a-InZnO (In:Zn = 1:2), In atom (bonded to 5 O at 2.05 to 2.21 Å), non-defective cell, melt-quench realization 1 / r2SCAN (remark: such values missed their lab check, which had only other elements; a learned potential made the glass) / ¹¹⁵In quadrupolar coupling constant C_Q -194 MHz / asymmetry parameter of the nuclear quadrupole interaction 0.37